DFT results

In at the Σ5 (001) twist grain boundary in bcc Mo, one solute atom per 0.99 nm² / PBEsol (remark: only its sign in r2SCAN was checked against measurements) / Δ(2γ_int) per solute atom in the Rice-Wang model, solute in the as-cleaved position (negative = embrittling) -1.47 eV